Simulation summary

Within r2SCAN meta-GGA, Pt$_7$Cu$_2$Zn$_{11}$ (P4/mmm) is found to have a bulk modulus B$_0$ of 170 GPa.
MgBeTe$_2$ (I$\bar{4}$2d) was studied in HSE06 with spin-orbit coupling where it matters, at 300 K, where its m*$_{DOS}$,h (HSE06) equals 0.66 m0.
TiCrC2 (P21/m) was studied in r2SCAN meta-GGA, where its cell volume per atom equals 9.4 Å3/atom.
Within the study of adsorption in HSE06+D4 (starting from r2SCAN's structures), the ZnAl (0001) surface (R$\bar{3}$m) is found to have a ΔE$_{ads}$ of Cl (HSE06-D4) of -0.76 eV.